First-principles data

- adsorbate-free Si(001)-(2×1) strained biaxially by +3.0% in the surface plane, reaction SiH2Cl2(g) → SiH2Cl* + Cl* (dissociative adsorption; the two halves go to facing atoms of two dimer rows) at whichever two nearby dimer atoms give the lowest path (bare Si and bare Si), A = 2.51 nm² per surface cell: transition-state theory on HSE06-D3(BJ)//r²SCAN+rVV10 (remark: r2SCAN+rVV10 missed its lab check on barriers; a bare dimer is flat rather than buckled in some state; a barrierless path may exist; its electronic state is in doubt; on this stretched face a flat dimer may be lower; the surface has already gained unpaired spins) log10 of the rate coefficient in s⁻¹ for crossing the barrier out of the adsorbed state at 400 °C 11.8, log10 of the rate coefficient in s⁻¹ for crossing the barrier out of the adsorbed state at 600 °C 11.9, log10 of the rate coefficient in s⁻¹ for crossing the barrier out of the adsorbed state at 800 °C 11.9, log10 of the rate coefficient in s⁻¹ for crossing the barrier out of the adsorbed state at 1000 °C 11.9
- H-passivated Si(001)-(2×1), reaction GaCl3(g) + H* → GaCl2* + HCl(g) (exchange with a surface group; the two bonds swap partners) at a surface Ge atom next to Si, A = 2.36 nm² per surface cell: transition-state theory on HSE06-D3(BJ)//r²SCAN+rVV10 (remark: not checked against measurements) log10 of the rate coefficient in s⁻¹ for crossing the barrier out of the adsorbed state at 800 °C 8.3, log10 of the rate coefficient in s⁻¹ for crossing the barrier out of the adsorbed state at 1000 °C 9.0
- α-cristobalite SiO2(101) with 4.9 single Si-OH groups per nm², reaction O-H* + O-HfCl3* → (O)2HfCl2* + HCl (later ligand exchange; following O-H* + HfCl4 → O-HfCl3* + HCl; the grafted Hf is bonded to one O and one OH of the surface), A = 1.63 nm² per surface cell: transition-state theory on r²SCAN+rVV10 (remark: this method missed its lab check on barriers) log10(k/s⁻¹) at 100 °C 5.6, log10(k/s⁻¹) at 200 °C 7.2, log10(k/s⁻¹) at 300 °C 8.2, log10(k/s⁻¹) at 400 °C 8.9